AlCl3 + CH3SH → Al(CH3S)Cl2 + HCl (gas-phase protonolysis)
functional: r2SCAN-D4//ωB97X-D3(BJ)
298 K reaction enthalpy: 45.4 kJ mol⁻¹

clean Si(001)-2×1, band of the Ge-N stretch of NH2 bonded to Ge (mixed with the wag of NH2 bonded to Ge; one mode per cell) at the reacting site after the step NH3(g) → NH2* + H* (at neighbouring atoms of two dimers in one row (bare Ge and bare Ge)), 2.4 nm² cell
functional: rev-vdW-DF2
remark: the product may have lower forms
average length of the bonds undergoing the stretching vibration: 1.880 Å

Mo(C<sub>6</sub>H<sub>6</sub>)<sub>2</sub>* → Mo(C<sub>6</sub>H<sub>6</sub>)* + C<sub>6</sub>H<sub>6</sub>* on the Mo/N-terminated β-Mo<sub>2</sub>N(001) surface
functional: harmonic transition-state theory on r2SCAN+rVV10//rev-vdW-DF2
remark: the same calculation in rev-vdW-DF2 missed its lab check on barriers; an adsorbed state has a lower form, perhaps behind a barrier; the path may rise further; a lower path, on which other bonds change too, may exist; only an estimate, as no saddle converged
log10 k<sub>f</sub>(200 °C) in s⁻¹: 0.0
log10 k<sub>f</sub>(300 °C) in s⁻¹: 2.3
log10 k<sub>f</sub>(400 °C) in s⁻¹: 3.8

freestanding (010)-oriented antipolar Pbca HfO<sub>2</sub> thin film with a thickness of 6 cation layers, orientation given for a 10.0 × 5.2 × 5.0 Å bulk cell, each surface carrying 2 adsorbed H<sub>2</sub>O per 50 Å²
functional: r2SCAN+rVV10
remark: not checked against measurements; the bare film is only metastable; sensitive to the arrangement of H
change in ionization potential relative to the bare film (from the bulk VBM, averaged over both surfaces): -2.08 eV

clean (100) surface of TiN, Ru atom (bonded to 8 C) of intact adsorbed RuCpEt(CO)2, at a coverage of 0.86/nm²
functional: PBEsol ΔSCF on r2SCAN+rVV10 geometries
remark: its lab check passed, but had no case like this; its calibration, in a metal, may not carry over; less sure for a transition metal in a compound
Ru 3d5/2 binding energy (referenced to the Fermi level, calibrated to one measured line): 280.96 eV

isolated Cu adatom at the A step of stepped Pd(111) (square microfacet)
functional: RPBE
remark: the same calculation in r2SCAN+rVV10 missed its lab check on metal adatoms; the slab's magnetism may be an artefact
atomic adsorption energy at the ascending step edge, relative to the free atom (negative if bound): -3.038 eV

gallium arsenide (F-43m), Cr substituting for Ga at the As core of the full 60° dislocation, Burgers vector 1/2⟨110⟩, line along ⟨110⟩, glide plane (111), core structure: glide set, with a 5/7 ring and a single period, one defect per 16.0 Å of line
functional: r2SCAN meta-GGA
remark: this method missed its lab check in Si
segregation energy to the dislocation with E<sub>F</sub> at VBM + 0.16 eV, sign chosen so that positive means attraction: 0.89 eV
segregation energy to the dislocation with E<sub>F</sub> at VBM + 0.72 eV, sign chosen so that positive means attraction: 0.84 eV

bare (100) face of Si<sub>0.5</sub>Ge<sub>0.5</sub> reconstructed into a p(2×2) pattern of tilted dimers, one impact of a neutral 15 eV Ar atom, θ<sub>i</sub> = 0°, aim point 0.1 Å off the centre of the largest gap between the top atoms, impact parameters 0.51 Å to Ge (2.9 Å below the top) and 1.52 Å to Ge (4.3 Å below the top), T = 0 K, depth zero at the host's topmost atom and positive inward
functional: r2SCAN molecular dynamics
remark: one trajectory, not a mean
ΔE<sub>pot</sub>(t = 48.7 fs): 10.05 eV
ΔE<sub>pot</sub>(t = 63.6 fs): 6.06 eV
ΔE<sub>pot</sub>(t = 91.8 fs): 7.19 eV
ΔE<sub>pot</sub>(t = 121.5 fs): 7.94 eV
ΔE<sub>pot</sub>(t = 161 fs): 7.62 eV
ΔE<sub>pot</sub>(t = 186.6 fs): 6.51 eV

ZnEt2 adsorbed on amorphous Ta2O5 with 4.7 OH per nm², molecularly adsorbed at 0.79 per nm²
functional: r2SCAN+rVV10
remark: one small patch, and a learned potential made the glass; the surface is metastable, as it has a lower form
length of the shortest adsorbate-to-surface Zn-O bond: 2.21 Å
largest adsorption-induced change in Zn-C bond length: 0.040 Å

chlorine-modified β-Si<sub>3</sub>N<sub>4</sub>(10-10), obtained from the clean surface by replacing 3.0 N/nm² with 3 Cl apiece, reaction N(surface) + 3 HCl(g) → 3 Cl(surface) + NH3(g), surface unit cell of 1.32 nm²
functional: HSE06//r2SCAN+rVV10
remark: not checked against measurements; a rebuilt layer, which a real surface needn't reach; this coverage is unstable against its neighbours, or a lower structure was missed
mean differential reaction energy over the coverage step from 2.3 per nm² to this coverage: -1.34 eV

shorted FeCAP made of (111)-oriented Pca21 Hf<sub>0.5</sub>Zr<sub>0.5</sub>O<sub>2</sub> and Ru(0001) electrodes, 6 cation planes thick, ordered alloy, hcp Ru strained to fit the film, abrupt single-domain model, polarization counted from cubic fluorite, with Mo in place of all the outermost cations and 1 O added for each outermost cation at its top interface, at the top electrode
functional: r2SCAN+rVV10
remark: this method missed its lab check; rough, as the potential in the film isn't linear; includes any change in the interface's bonding
ferroelectric modulation of the electron barrier height (polarisation away from minus towards the electrode): 0.16 eV
effective screening length: 0.021 Å

amorphous multicomponent oxide with In, Ga and Zn cations in a mole ratio of 1:3:2, O atom (bonded to 2 In, 1 Ga and 1 Zn at 1.87 to 2.34 Å), non-defective cell, melt-quench realization 6
functional: r2SCAN meta-GGA
remark: such values missed their lab check; a learned potential made the glass; the sign means little, as η is near 1
¹⁷O quadrupolar coupling constant C_Q: 2.40 MHz
quadrupole asymmetry parameter η: 0.91

Al(N(CH<sub>3</sub>)<sub>2</sub>)2(CH3COCHCOCH3) surface species on the Al/Ru-terminated (110) facet of RuAl, acac: acetylacetonate
functional: r2SCAN+rVV10//rev-vdW-DF2
remark: the same calculation in rev-vdW-DF2 missed its lab check; the slab's lower magnetic state isn't used
surface binding energy of the adsorbate, E<sub>b</sub> (negative if bound): -3.36 eV
formation energy referenced to solid Al and gas-phase CH<sub>4</sub>, H<sub>2</sub>O, NH<sub>3</sub> and H<sub>2</sub>: 4.53 eV

ordered ZnSe<sub>0.25</sub>S<sub>0.75</sub> (P-43m), C incorporated on the Zn sublattice (C<sub>Zn</sub>), ordered phase of the alloy
functional: r2SCAN meta-GGA
Bader charge on C for defect charge state q = +2: -0.20 e
Bader charge on C for defect charge state q = +1: -0.36 e
Bader charge on C for defect charge state q = 0: -1.19 e
Bader charge on C for defect charge state q = -1: -1.09 e
Bader charge on C for defect charge state q = -2: -0.90 e

zinc-blende GaP (F-43m), O on P's site next to interstitial H, charge +1, spin 1/2, about Cs symmetry, nucleus: Ga with 4 P at 2.35 to 2.36 Å, 3.73 Å from the atom with the most spin, mean of 2 alike
functional: DD-PBE0 on HSE06 geometries
remark: this charge is never the stable one; the isotropic part lacks core polarization
isotropic hyperfine parameter a(⁶⁹Ga): 70.9 MHz
⁶⁹Ga anisotropic hyperfine parameter b (A∥ = a + 2b): 4.92 MHz

MgZnO2 (Pmc21) with Hf on 3.12% of the Mg sites (6.6×10²⁰ cm⁻³), ordered alloy, periodic array of neutral dopants, at the undoped r2SCAN lattice, no spin-orbit coupling
functional: LAK on r2SCAN geometries
remark: not checked against measurements
valence-band shift ΔE<sub>v</sub> relative to the undoped crystal, aligned at the host cores: -0.010 eV
unfolded spectral weight of the valence band maximum: 90 %
Hf contribution to the valence band maximum: 0.0 %
energy shift of the bottom of the conduction band on doping, with the cores of the host atoms lined up: -0.081 eV
spectral weight retained by the conduction band edge: 99 %
proportion of the CBM wavefunction residing on Hf: 1.4 %